Calculated properties

gaseous IrI, name: iridium monoiodide
functional: ωB97M-V//ωB97X-D3(BJ)
remark: the ion may have a lower form
change in the cation's energy on relaxing from the neutral's geometry: -0.05 eV